Compound	Symmetry	Functional	Result
orthorhombic intermetallic Cu2Zn3Al	Fddd	r2SCAN	electrons per atom (filled shells, Cu 3d) 9.8; band centre from the Fermi level (filled shells, Cu 3d) -3.88 eV; electrons per atom (filled shells, Zn 3d) 10; band centre from the Fermi level (filled shells, Zn 3d) -8.24 eV; electrons per atom (filled shells, Al 3p) 3.3; band centre from the Fermi level (filled shells, Al 3p) -4.41 eV
orthorhombic barium iron nitride Ba2Fe2N3	Cmce	r2SCAN	electrons per atom (filled shells, Ba 5p) 6.0; band centre from the Fermi level (filled shells, Ba 5p) -13.26 eV; electrons per atom (filled shells, Fe 3d) 6.3; band centre from the Fermi level (filled shells, Fe 3d) -3.12 eV; electrons per atom (filled shells, N 2p) 4.4; band centre from the Fermi level (filled shells, N 2p) -3.66 eV
orthorhombic Ge2AsTe3	Immm	r²SCAN+rVV10	electrons per atom (filled shells, Ge 4s) 1.8; band centre from the Fermi level (filled shells, Ge 4s) -7.93 eV; electrons per atom (filled shells, Ge 4p) 2.3; band centre from the Fermi level (filled shells, Ge 4p) -4.26 eV; electrons per atom (filled shells, As 4s) 1.9; band centre from the Fermi level (filled shells, As 4s) -10.97 eV
rhombohedral lithium copper nitride Li7Cu2N3	R-3m	r2SCAN	electrons per atom (filled shells, Cu 3d) 9.5; band centre from the valence band top (filled shells, Cu 3d) -2.59 eV; electrons per atom (filled shells, N 2p) 4.8; band centre from the valence band top (filled shells, N 2p) -2.70 eV